[r2SCAN+rVV10] Sc2RaSe4 [Pnma]: bulk modulus = 62 GPa